Calculated properties

SiH(CH3)3* → Si(CH3)3* + H* on Co(0001) by RPBE//rev-vdW-DF2 (remark: the path may rise further; it probably has a faster way to split; only an estimate, as no saddle converged) → energy of the activated complex relative to the reactant in the gas phase 0.94 eV
reaction Ru(cymene)(chd)* → Ru(cyclo[CH2CHCHCHCHCH])(cymene)* + H* on Ru(0001) precovered with 3.8 NH per nm², 1.59 nm² cell, chd: 1,3-cyclohexadiene, cymene: p-cymene by r²SCAN+rVV10//rev-vdW-DF2 (remark: the same calculation in rev-vdW-DF2 missed its lab check on clean surfaces' barriers; any barrier to entering the layer is left out) → energy of the activated complex relative to the reactant in the gas phase -0.57 eV
splitting of chemisorbed CH3CH2CH3 into adsorbed CH3CH2CH2 and a hydrogen adatom on Al-terminated θ-CuAl2(001) by RPBE//rev-vdW-DF2 → energy of the activated complex relative to the reactant in the gas phase 1.68 eV
reaction HiPr-amd* → iPr-amd* + H* on Al/Co-terminated CoAl(110), HiPr-amd: N,N'-diisopropylacetamidine, iPr-amd: N,N'-diisopropylacetamidinate by optB88-vdW//rev-vdW-DF2 (remark: the same calculation in rev-vdW-DF2 missed its lab check) → energy of the activated complex relative to the reactant in the gas phase -0.97 eV
reaction Rh(C2H4)2(Cp)* → Rh(C2H4)2* + (Cp)* on Rh(111) precovered with 12.7 H per nm², 1.57 nm² surface supercell by rev-vdW-DF2 (remark: this method missed its lab check on clean surfaces' barriers; any barrier to entering the layer is left out; DFT didn't follow the whole path; the saddle is mainly another motion than the bond's breaking) → energy of the activated complex relative to the reactant in the gas phase -0.59 eV
scission of surface-bound AlH2(CH3) into surface-bound AlH2 and CH3 on the Al/Ir termination of IrAl(110) by RPBE//rev-vdW-DF2 (remark: the barrier may be far too high, as the path may not begin at the reactant's lowest pose) → energy of the activated complex relative to the reactant in the gas phase -1.63 eV
reaction Mo(PhEt)2* → Mo(cyclo[C(CHCH3)CHCHCHCHCH])(PhEt)* + H* on Mo(110) precovered with 0.6 PhEt per nm², 1.75 nm² cell, PhEt: ethylbenzene by RPBE//rev-vdW-DF2 (remark: any barrier to entering the layer is left out) → energy of the activated complex relative to the reactant in the gas phase 0.93 eV
the reaction SiBr3CH3* → SiBr2CH3* + Br* on Si-terminated TiSi(210) (axes b < c < a) by RPBE//rev-vdW-DF2 → energy of the activated complex relative to the reactant in the gas phase 0.50 eV
reaction Co(CO)3(NO)* → Co(CO)3* + NO* on Co/Si-terminated CoSi(100) precovered with 6.8 Cl per nm², 1.17 nm² surface supercell by rev-vdW-DF2 (remark: this method missed its lab check on clean surfaces' barriers; the surface itself rearranges; the layer rearranges into a higher form than its reference, and a lower one may exist) → energy of the activated complex relative to the reactant in the gas phase -0.05 eV
reaction Si(CH3)3(N(C(CH3)(NCH(CH3)2))(CH(CH3)2))* → iPr-amd* + Si(CH3)3* on Cu(111), iPr-amd: N,N'-diisopropylacetamidinate by RPBE//rev-vdW-DF2 (remark: the surface itself rearranges) → energy of the activated complex relative to the reactant in the gas phase 3.19 eV
Mo(CO)6* dissociation to Mo(CO)5* + CO* on Si-terminated MoSi2(112) (tetragonal phase) by RPBE//rev-vdW-DF2 → energy of the activated complex relative to the reactant in the gas phase 1.83 eV
BHF2* → BHF* + F* on Ir(111) by rev-vdW-DF2 (remark: this method missed its lab check; the path may rise further; only an estimate, as no saddle converged; a reactant or product has no intact minimum; further bonds break past the saddle) → energy of the activated complex relative to the reactant in the gas phase -0.18 eV
dissociation of adsorbed SiH3I into SiH3* and I* on Si-terminated C54 TiSi2(111) by optB88-vdW//rev-vdW-DF2 (remark: the same calculation in rev-vdW-DF2 missed its lab check; it probably has a faster way to split) → energy of the activated complex relative to the reactant in the gas phase -0.11 eV
the reaction cyclo[CH(CH2CH3)CH2CH2CH2CH2]* → cyclo[C(CH2CH3)CH2CH2CH2CH2]* + H* on Si-terminated IrSi(011) (axes b < a < c) by RPBE//rev-vdW-DF2 → energy of the activated complex relative to the reactant in the gas phase 1.93 eV
the reaction Si3H8* → SiH3SiH2SiH2* + H* on Si-terminated CoSi2(111) by rev-vdW-DF2 (remark: this method missed its lab check; the saddle is mainly another motion than the bond's breaking) → energy of the activated complex relative to the reactant in the gas phase -0.20 eV
SiClF3(ads) → SiF3(ads) + Cl(ads) on Si-terminated NiSi2(111) by RPBE//rev-vdW-DF2 → energy of the activated complex relative to the reactant in the gas phase 1.14 eV
reaction AlI* → Al* + I* on Al/Ni-terminated NiAl(110) precovered with 3.2 I per nm², 0.94 nm² surface supercell by optB88-vdW//rev-vdW-DF2 (remark: the same calculation in rev-vdW-DF2 missed its lab check on clean surfaces' barriers; the barrier may be too high, as the path starts above the reactants' lowest state; any barrier to entering the layer is left out; an earlier saddle may be higher) → energy of the activated complex relative to the reactant in the gas phase -1.29 eV